First-principles data

Calculations on hexagonal Y3Rh2IrSn3 (space group P-62m, no. 189) with r2SCAN yield an electrons per atom (filled shells, Sn 5s) of 1.3, a band centre from the Fermi level (filled shells, Sn 5s) of -7.82 eV, an electrons per atom (filled shells, Sn 5p) of 2.8 and a band centre from the Fermi level (filled shells, Sn 5p) of -2.94 eV. With r2SCAN, we obtain for hexagonal WCo (space group P6_3/mmc, no. 194) an electrons per atom (filled shells, W 5d) of 5.0, a band centre from the Fermi level (filled shells, W 5d) of -3.12 eV, an electrons per atom (filled shells, Co 3d) of 7.8 and a band centre from the Fermi level (filled shells, Co 3d) of -2.45 eV. Calculations on Ti4Ni2Ga5 (space group P2/m) with r2SCAN yield an electrons per atom (filled shells, Ga 4p) of 2.3 and a band centre from the Fermi level (filled shells, Ga 4p) of -3.39 eV. With r2SCAN+rVV10, we obtain for tetragonal BaBi2Sb (space group P4/mmm, no. 123) an electrons per atom (filled shells, Ba 5p) of 6.0, a band centre from the Fermi level (filled shells, Ba 5p) of -13.54 eV, an electrons per atom (filled shells, Bi 6s) of 1.9, a band centre from the Fermi level (filled shells, Bi 6s) of -10.67 eV, an electrons per atom (filled shells, Bi 6p) of 3.4 and a band centre from the Fermi level (filled shells, Bi 6p) of -2.30 eV. With r2SCAN, we obtain for hexagonal LaInAl (space group P-6m2, no. 187) an electrons per atom (filled shells, In 5p) of 2.3, a band centre from the Fermi level (filled shells, In 5p) of -2.03 eV, an electrons per atom (filled shells, Al 3p) of 2.2 and a band centre from the Fermi level (filled shells, Al 3p) of -2.07 eV. With r2SCAN, we obtain for rhombohedral Mg2ZrCo9 (space group R-3m, no. 166) an electrons per atom (filled shells, Zr 4d) of 3.2, a band centre from the Fermi level (filled shells, Zr 4d) of -2.70 eV, an electrons per atom (filled shells, Co 3d) of 7.8 and a band centre from the Fermi level (filled shells, Co 3d) of -2.77 eV. Calculations on orthorhombic V6AuSn (space group Amm2, no. 38) with r2SCAN yield an electrons per atom (filled shells, Sn 5p) of 3.3 and a band centre from the Fermi level (filled shells, Sn 5p) of -3.44 eV. Calculations on triclinic Na4NpO4(OH)3·2H2O (space group P-1, no. 2) with r2SCAN yield an electrons per atom (filled shells, Np 6d) of 1.8, a band centre from the valence band top (filled shells, Np 6d) of -3.07 eV, an electrons per atom (filled shells, Np 5f) of 3.6, a band centre from the valence band top (filled shells, Np 5f) of -1.68 eV, an electrons per atom (filled shells, O 2p) of 4.8 and a band centre from the valence band top (filled shells, O 2p) of -2.13 eV. Calculations on tetragonal RhIrGaAl (space group P4mm, no. 99) with r2SCAN yield an electrons per atom (filled shells, Ga 4p) of 2.1, a band centre from the Fermi level (filled shells, Ga 4p) of -5.42 eV, an electrons per atom (filled shells, Al 3p) of 2.1 and a band centre from the Fermi level (filled shells, Al 3p) of -5.33 eV. With r2SCAN, we obtain for tetragonal SrPbBi2TiNb2O12 (space group I4mm, no. 107) an electrons per atom (filled shells, Pb 6s) of 1.9, a band centre from the valence band top (filled shells, Pb 6s) of -5.41 eV, an electrons per atom (filled shells, Pb 6p) of 0.8, a band centre from the valence band top (filled shells, Pb 6p) of -3.37 eV, an electrons per atom (filled shells, Bi 6s) of 1.8 and a band centre from the valence band top (filled shells, Bi 6s) of -9.31 eV. With r2SCAN+rVV10, we obtain for monoclinic C17H13N3OS (space group P2_1/m, no. 11) an electrons per atom (filled shells, N 2p) of 3.4, a band centre from the valence band top (filled shells, N 2p) of -4.69 eV, an electrons per atom (filled shells, S 3p) of 3.7 and a band centre from the valence band top (filled shells, S 3p) of -4.77 eV. With r2SCAN+rVV10, we obtain for triclinic C10H18O4Pb (space group P-1, no. 2) an electrons per atom (filled shells, Pb 6s) of 1.9, a band centre from the valence band top (filled shells, Pb 6s) of -4.95 eV, an electrons per atom (filled shells, Pb 6p) of 0.9, a band centre from the valence band top (filled shells, Pb 6p) of -3.21 eV, an electrons per atom (filled shells, H 1s) of 0.7 and a band centre from the valence band top (filled shells, H 1s) of -4.61 eV. With r2SCAN+U, we obtain for triclinic LiCrBO3 (space group P-1, no. 2) an electrons per atom (filled shells, Cr 3d) of 4.4, a band centre from the valence band top (filled shells, Cr 3d) of -1.59 eV, an electrons per atom (filled shells, B 2p) of 1.0, a band centre from the valence band top (filled shells, B 2p) of -6.99 eV, an electrons per atom (filled shells, O 2p) of 5.1 and a band centre from the valence band top (filled shells, O 2p) of -5.30 eV. With r2SCAN+U, we obtain for monoclinic KCu2H3Se2O10 (space group C2/m, no. 12) an electrons per atom (filled shells, Se 4p) of 1.4, a band centre from the valence band top (filled shells, Se 4p) of -5.74 eV, an electrons per atom (filled shells, O 2p) of 5.0 and a band centre from the valence band top (filled shells, O 2p) of -2.98 eV. With r2SCAN, we obtain for ZrNbIn2 (space group P4/mmm) an electrons per atom (filled shells, Zr 4d) of 3.1, a band centre from the Fermi level (filled shells, Zr 4d) of -1.84 eV, an electrons per atom (filled shells, Nb 4d) of 4.3, a band centre from the Fermi level (filled shells, Nb 4d) of -1.69 eV, an electrons per atom (filled shells, In 5s) of 1.0 and a band centre from the Fermi level (filled shells, In 5s) of -6.44 eV. With r2SCAN, we obtain for YbBiGeO5 (space group Pbca) an electrons per atom (filled shells, O 2p) of 5.0 and a band centre from the valence band top (filled shells, O 2p) of -2.40 eV. Calculations on monoclinic Tl2NpO2F4 (space group C2/m, no. 12) with r2SCAN+U yield an electrons per atom (filled shells, Np 5f) of 3.6, a band centre from the valence band top (filled shells, Np 5f) of -1.46 eV, an electrons per atom (filled shells, O 2p) of 4.3, a band centre from the valence band top (filled shells, O 2p) of -2.36 eV, an electrons per atom (filled shells, F 2p) of 5.5 and a band centre from the valence band top (filled shells, F 2p) of -2.80 eV. Calculations on monoclinic Tl2CaPtO6 (space group P2_1/c, no. 14) with r2SCAN yield an electrons per atom (filled shells, O 2p) of 4.9 and a band centre from the valence band top (filled shells, O 2p) of -3.09 eV. With r2SCAN, we obtain for BaMgIn (space group C2/m) an electrons per atom (filled shells, Ba 5p) of 6.0, a band centre from the Fermi level (filled shells, Ba 5p) of -14.03 eV, an electrons per atom (filled shells, In 5s) of 1.5, a band centre from the Fermi level (filled shells, In 5s) of -5.25 eV, an electrons per atom (filled shells, In 5p) of 3.2 and a band centre from the Fermi level (filled shells, In 5p) of -1.38 eV. Calculations on tetragonal Y4InAl3 (space group P4/mmm, no. 123) with r2SCAN yield an electrons per atom (filled shells, Y 4d) of 2.2, a band centre from the Fermi level (filled shells, Y 4d) of -2.14 eV, an electrons per atom (filled shells, In 5s) of 1.2, a band centre from the Fermi level (filled shells, In 5s) of -5.95 eV, an electrons per atom (filled shells, In 5p) of 2.2 and a band centre from the Fermi level (filled shells, In 5p) of -2.30 eV. Calculations on tetragonal SrCo2As2 (space group I4/mmm, no. 139) with r2SCAN yield an electrons per atom (filled shells, Co 3d) of 7.9, a band centre from the Fermi level (filled shells, Co 3d) of -2.17 eV, an electrons per atom (filled shells, As 4s) of 1.7, a band centre from the Fermi level (filled shells, As 4s) of -11.88 eV, an electrons per atom (filled shells, As 4p) of 4.1 and a band centre from the Fermi level (filled shells, As 4p) of -4.06 eV. With r2SCAN, we obtain for tetragonal La2Ag3Zn4Ga (space group P-4m2, no. 115) an electrons per atom (filled shells, Zn 3d) of 10, a band centre from the Fermi level (filled shells, Zn 3d) of -7.43 eV, an electrons per atom (filled shells, Ga 4s) of 1.4, a band centre from the Fermi level (filled shells, Ga 4s) of -6.21 eV, an electrons per atom (filled shells, Ga 4p) of 3.0 and a band centre from the Fermi level (filled shells, Ga 4p) of -2.43 eV. Calculations on MgFe6Ge6 (space group P6/mmm) with r2SCAN yield an electrons per atom (filled shells, Fe 3d) of 6.8, a band centre from the Fermi level (filled shells, Fe 3d) of -2.95 eV, an electrons per atom (filled shells, Ge 4s) of 1.5, a band centre from the Fermi level (filled shells, Ge 4s) of -9.36 eV, an electrons per atom (filled shells, Ge 4p) of 3.1 and a band centre from the Fermi level (filled shells, Ge 4p) of -4.19 eV. Calculations on La3Pd4Al2 (space group C2/m) with r2SCAN yield an electrons per atom (filled shells, Al 3p) of 2.1 and a band centre from the Fermi level (filled shells, Al 3p) of -2.42 eV. With r2SCAN+rVV10, we obtain for monoclinic CaC8O4F4·4H2O (space group P2_1/m, no. 11) an electrons per atom (filled shells, F 2p) of 5.3 and a band centre from the valence band top (filled shells, F 2p) of -5.77 eV. With r2SCAN, we obtain for cubic CaYAgIn (space group F-43m, no. 216) an electrons per atom (filled shells, In 5p) of 3.1 and a band centre from the Fermi level (filled shells, In 5p) of -1.46 eV. With r2SCAN, we obtain for cubic Ta3CrAl2C (space group Fd-3m, no. 227) an electrons per atom (filled shells, Ta 5d) of 3.9, a band centre from the Fermi level (filled shells, Ta 5d) of -2.73 eV, an electrons per atom (filled shells, Cr 3d) of 5.2, a band centre from the Fermi level (filled shells, Cr 3d) of -2.00 eV, an electrons per atom (filled shells, Al 3p) of 2.4 and a band centre from the Fermi level (filled shells, Al 3p) of -3.27 eV. Calculations on LiTl4Np3Te8 (space group R-3m) with r2SCAN+rVV10 yield an electrons per atom (filled shells, Te 5s) of 1.7, a band centre from the Fermi level (filled shells, Te 5s) of -10.40 eV, an electrons per atom (filled shells, Te 5p) of 4.4 and a band centre from the Fermi level (filled shells, Te 5p) of -1.89 eV. With r2SCAN, we obtain for tetragonal Pd15Sn4Te (space group P4/mmm, no. 123) an electrons per atom (filled shells, Pd 4d) of 9.4, a band centre from the Fermi level (filled shells, Pd 4d) of -2.94 eV, an electrons per atom (filled shells, Sn 5s) of 1.4, a band centre from the Fermi level (filled shells, Sn 5s) of -7.83 eV, an electrons per atom (filled shells, Sn 5p) of 2.4 and a band centre from the Fermi level (filled shells, Sn 5p) of -4.48 eV. With r2SCAN+rVV10, we obtain for Eu4Sb2O (space group I4/mmm) an electrons per atom (filled shells, Sb 5p) of 3.8, a band centre from the Fermi level (filled shells, Sb 5p) of -2.47 eV, an electrons per atom (filled shells, O 2p) of 4.8 and a band centre from the Fermi level (filled shells, O 2p) of -4.91 eV. Calculations on LaRhBi2 (space group C2/c) with r2SCAN+rVV10 yield an electrons per atom (filled shells, La 5d) of 2.1, a band centre from the Fermi level (filled shells, La 5d) of -2.19 eV, an electrons per atom (filled shells, La 4f) of 0.2, a band centre from the Fermi level (filled shells, La 4f) of -1.69 eV, an electrons per atom (filled shells, Rh 4d) of 8.4 and a band centre from the Fermi level (filled shells, Rh 4d) of -2.48 eV. With r2SCAN+rVV10, we obtain for monoclinic Na3PaTi2Te6 (space group C2/m, no. 12) an electrons per atom (filled shells, Pa 6d) of 2.8, an electrons per atom (filled shells, Pa 5f) of 1.8, a band centre from the Fermi level (filled shells, Pa 5f) of -1.44 eV, an electrons per atom (filled shells, Ti 3d) of 2.8, a band centre from the Fermi level (filled shells, Ti 3d) of -1.70 eV and an electrons per atom (filled shells, Te 5s) of 1.7.